DFT results

- AgCa2In in P4/mmm, #123: r²SCAN cell volume per atom 27 Å3/atom